DFT results

When the step CH3CH2OH* → CH3CHOH* + H* on DMBD-precovered Ru(0001) (1.3 DMBD/nm²) (1.59 nm² cell, dmbd: 2,3-dimethylbutadiene) is calculated with r2SCAN+rVV10//rev-vdW-DF2 (remark: the same calculation in rev-vdW-DF2 missed its lab check on clean surfaces' barriers; the clean surface's cell may differ in width), the ETS(covered) − ETS(clean), both relative to the gas phase is 0.25 eV.